Computed values

Task: estimate the PBEsol+SOC result for a neutral Bi_I center in PrBi2O4I [No. 123] (32-atom cell).
Answer: density of states within about 0.4 eV of the Fermi level 0.795 states/eV per atom, net spin moment of the cell 6.334 μB, largest spin moment on one atom 1.593 μB and largest orbital moment on one atom, in size 1.393 μB